Calculated properties

Calculations on Zn-Hf co-doped wurtzite GaN with 4.17% Zn and 4.17% Hf on the cation sites (zero pressure, one Ga44Zn2Hf2N48 SQS) with DFT (LDA) (remark: not checked against measurements) yield a static relative permittivity εr normal to c at constant strain of 9.99 and a κ33 (static, fixed strain) of 11.21.
Calculations on gas-phase fragmentation of the TiI3⁻ anion to TiI2⁻ and atomic iodine with ωB97M-V//ωB97X-D3(BJ) (remark: not checked against measurements; unsure, as CCSD(T) disagrees; a ground state's spin is unsure) yield a dissociation energy D_0 of 3.78 eV.
With harmonic transition-state theory on RPBE//rev-vdW-DF2, we obtain for the reaction SiH4* → SiH3* + H* on Mo(110) precovered with 10.7 F per nm² (1.12 nm² cell) (remark: the layer has a lower arrangement that the search missed; the layer rearranges into a higher form than its reference, and a lower one may exist) a log10 of the reactive sticking probability at 300 °C, assuming no blocking by the layer of 0.0.
With r²SCAN+rVV10, we obtain for non-polar orthorhombic (Pbcn) Hf0.5Zr0.5O2 with S on 3.12% of the anion sites (stress-free, one quasi-random Hf16Zr16O62S2 cell) an effective coordination number of hafnium of 5.6, an average bond distance of Hf to its bonded neighbors of 2.084 Å, an effective coordination number of zirconium of 5.7, an average bond distance of Zr to its bonded neighbors of 2.102 Å, an effective coordination number of oxygen of 2.9 and an average bond distance of O to its bonded neighbors of 2.091 Å.